Computed values

Co3Cu4 (space group R-3m, rhombohedral), Ni_Cu center (next to 6 Co and 6 Cu), 6.25% Ni-doped; r²SCAN; density of states within about 0.4 eV of the Fermi level 0.621 states/eV per atom; spin polarisation near the Fermi level -52.22 %; net spin moment of the cell 21.84 μB; largest spin moment on one atom 1.921 μB
Sr3CaF8 (space group I4/mmm), neutral Sr vacancy (site 2 of 2), 48-atom cell, from the pure elements; r2SCAN+D3(BJ); formation energy 15.33 eV
Mo4Pd5Pt3 (space group C2, monoclinic); r²SCAN; mean distance from Pt to its 12 nearest neighbours 2.767 Å; mean distance from Pd to its 12 nearest neighbours 2.769 Å
YCuBC (space group P4/nmm), (100) surface, 5.3 Å film; r2SCAN+rVV10; work function 3.76 eV
Al4Zr2TiO12 (space group R-3, rhombohedral); rigid-ion Morse (force field); bulk modulus 247 GPa
CsCl-type RuSi (space group Pm-3m), Pb substituting for Ru, 25% Pb; r²SCAN; density of states within about 0.4 eV of the Fermi level 0.379 states/eV per atom
ScRu4Sn3 (space group I4/mmm, tetragonal), (100) slab, 6.7 Å slab; r²SCAN; surface energy 1.67 J/m²
NbPt12Zn3 (space group P4/mmm), neutral Zn vacancy (site 2 of 2), 32-atom cell, from the pure elements; r2SCAN-L (remark: doubtful: it includes the strain energy of another functional's geometry); formation energy 1.87 eV
Nb4Al2CN (space group P-3m1, trigonal), Ti_Nb center (next to 3 C), 1 out of 16; PET-OMAD-S (machine-learned potential); substitution energy -0.56 eV
Y3PS2 (space group P-3m1); PBEsol; lowest optical phonon at the zone centre (negative if imaginary) 115.0 cm⁻¹
LaFe2AsN (space group Cmcm, orthorhombic); SCAN (remark: doubtful: it includes the strain energy of another functional's geometry); formation energy -0.65 eV per atom
TiIrZn2 (space group P21/m), (010) surface, 8.5 Å film; PBEsol; density of states within about 0.2 eV of the Fermi level 0.632 states/eV per atom
TaMo3Se6Te2 (space group Cm, monoclinic); rev-vdW-DF2 (remark: doubtful: it includes the strain energy of another functional's geometry); formation energy -0.54 eV per atom
SrScPO (space group Pmc21, orthorhombic), N_O center, 1 out of 8; GAM (remark: doubtful: it includes the strain energy of another functional's geometry); substitution energy 4.80 eV
orthorhombic yttrium orthoferrite, (100) slab, 8.3 Å slab; r²SCAN (remark: doubtful: it includes the strain energy of another functional's geometry); surface energy 1.22 J/m²
CoNiGe4 (space group Fmmm), neutral Ge interstitial, 24-atom cell, from the pure elements; r2SCAN+rVV10; formation energy 3.56 eV
SrIrSi (space group P4/nmm), (100) surface, 8.2 Å film; PBEsol; surface energy 1.22 J/m²
Cd2Zn3Se5 (space group I-4m2), (100) surface, 4.1 Å film; HSE06; electron affinity 3.30 eV
LaNi4Zn2 (space group I4/mmm), neutral Ni-on-Zn antisite, 28-atom cell; BEEF-vdW; density of states within about 0.4 eV of the Fermi level 0.904 states/eV per atom
La5Ru3Al2 (space group I213, cubic), neutral Al_i center, vs. pure elements, 40 atoms/cell; r²SCAN (remark: doubtful); formation energy 1.79 eV
D019 Ti3In (space group P63/mmc, hexagonal), Mn_Ti center, 1 out of 18; r²SCAN; spin polarisation near the Fermi level -2.59 %; net spin moment of the cell 2.759 μB; largest spin moment on one atom 3.889 μB
Mg2Sc6N (space group Fm-3m, cubic), (111) slab, 10.4 Å slab; PBEsol; work function 4.02 eV
CsYbCl3 (space group R-3m); HSE06; calculated widest gap near the Fermi level 3.058 eV; calculated gap between filled and empty levels 3.058 eV
MgAl2Se4, free-standing 2D crystal; PBEsol; ionization energy 4.93 eV